First-principles data

PBEsol at r²SCAN's lattice gives the (Mo_In + N_O) complex in c-indium oxide (charge +2, C1 symmetry) a bond length N-Mo (at the defect) of 1.767 Å.